Computed values

Formula & Space group & Case & Theory & Result \\
\hline
CoAg2Cu2 & I4/mmm & (101) surface, 8.1 Å film & r²SCAN & density of states within about 0.2 eV of the Fermi energy 0.516 states/eV per atom; near-EF spin polarization -40.64 %; largest atomic spin magnetic moment 2.022 μB \\
Au3Cu2 & Immm & - & HSE06 & density of states within about 0.2 eV of the Fermi energy 0.237 states/eV per atom \\